Simulation summary

PBEsol run on H-passivated Si(100)-2×1 surface made up of H–Si–Si–H dimers, band of the umbrella of CH3 bonded to N (3 modes per cell) at the reacting site after the step Si-H* + Hf(NEtMe)4 → Si-Hf(NEtMe)3* + HNEtMe, 1.2 nm² cell (remark: not checked against measurements; the product may have lower forms) finished: infrared intensity (per cell, field normal to the surface) = 3.7 km/mol
PBEsol run on α-cristobalite SiO2(101) with a single-silanol density of 4.9 nm⁻², band of the C-C stretch of CH bonded to two C and Hf (mixed with the bend of CH bonded to two C and Hf; C-C stretch of CH3 bonded to C; the 3rd highest in wavenumber of 3 such; 2 modes per cell) at the reacting site after the step O-H* + Hf(MeCp)2Me(OMe) → O-Hf(MeCp)2(OMe)* + CH4, 1.6 nm² cell (remark: not checked against measurements; the product may have lower forms; rough, from few k-points) finished: infrared intensity (per cell, summed over both in-plane directions) = 2.1 km/mol
r2SCAN+rVV10 run on β-Si3N4(0001) with 6.0 NH2 and 6.0 NH per nm², band of the Hf-N stretch of NH2 bonded to Hf (mixed with the rock of NH2 bonded to Hf and Si; motion of the slab's own bonds; one mode per cell) at the reacting site after the step N-HfCl3* + NH3 → N-HfCl2(NH2)* + HCl (earlier: HfCl4 binds at N-H and loses Cl as HCl), 1.5 nm² cell (remark: not checked against measurements; the product may have lower forms; less sure, as it couples to atoms that were held) finished: infrared intensity (per cell, field normal to the surface) = 0.9 km/mol